Calculated properties

Compound, System, Functional, Remark, "Shortest interfacial Cl-Sr bond, adsorbate Cl to substrate Sr [Å]", Largest Δd(Si-Cl) on adsorption [Å], Largest Δd(C-H) on adsorption [Å]
"SiMe3Cl adsorbed on bare tetragonal SrTiO3(001), SrO-ended", "coverage 0.83 per nm², intact", r2SCAN+rVV10, "the real surface's reconstruction is left out; at best metastable, as a reacted form is lower in r2SCAN+rVV10", 3.27, 0.031, 0.015